Calculated properties

r²SCAN+U run on MoO₅Ta in No. 15 finished: theoretical Eg (direct) = 1.31 eV
DFT (r2SCAN) run on Ca₂InO₆Sb in No. 146 finished: modulus of rigidity (G) = 69 GPa, modulus of elasticity = 179 GPa
DFT (r2SCAN) run on BLi₃O₈P₂ in No. 2 finished: formation energy = -2.53 eV per atom
DFT (r2SCAN) run on AsCu₃O₄ in No. 121, (112) face finished: surface energy σ = 0.05 J/m2
hybrid DFT (HSE06) run on As₂CdSr₂ in No. 36 finished: theoretical Eg (direct) = 1.19 eV, density = 5.00 g/cm3, energy relative to competing phases = -72 meV atom⁻¹
r²SCAN+DMFT at 600 K with a fixed double counting run on TiTa2C3 in P-3m1, double counting: fixed, bands: r2scan, kelvin: 600 finished: magnetic-ion character at the poorer band edge in DMFT, set to 0 if gapless or if a wide band determines the gap = 0.00 %
the RPA on the bulk modulus (on r²SCAN's orbitals) run on O₉Sc₄Sr₃ in No. 146 finished: bulk modulus in the random-phase approximation = 139 GPa
the relaxation of a second structure type (r²SCAN) run on 2H-SZn finished: DFT band gap in the rock-salt structure = 0.13 eV